| compound | symmetry | case | method | remark | surface energy σ [J/m²] |
|---|---|---|---|---|---|
| γ-molybdenum monocarbide | - | (213̄0) surface plane | r²SCAN | - | 3.64 |
| YAlB4 | Pbam | (041) surface | r²SCAN | - | 1.97 |
| CoTa₂B₂ | Immm | (103) surface plane | r²SCAN | - | 3.52 |
| Al₂PtMn₄B₄O₁₂ | I4̄2m | (110) surface plane | r²SCAN+U | may be polar | 1.16 |
| Mg2Pt2H | Cmce | (221) surface | GGA-PBEsol | - | 1.21 |
| IrNiBaRbO₆ | R3̄m | (112̄0) surface plane | r²SCAN | - | 0.73 |
| Zn2SnSb2 | C2/m | (510) surface | r²SCAN+rVV10 | - | 0.60 |
| RhCo₂ | Fd3̄m | (100) surface plane | r²SCAN | - | 2.47 |
| Pd₃NiSr₂ | R3̄m | (0001) surface plane, non-spin-polarized | r²SCAN | - | 1.04 |
| CdCs₂Ge₄ | F4̄3m | (331) surface plane | r²SCAN | - | 0.30 |
| ScPtZn2 | Fm-3m | (111) surface | r²SCAN | - | 1.55 |
| CoW₂NbB₃ | Cmcm | (170) surface plane | r²SCAN | - | 3.63 |